DFT results

With GGA-PBEsol, we obtain for a single Co adatom on Cu(100) (remark: the same calculation in r2SCAN+rVV10 missed its lab check on barriers) a lowest hopping diffusion barrier of 0.758 eV and a barrier for replacement of a surface-layer atom by the adatom (exchange process) of 0.824 eV.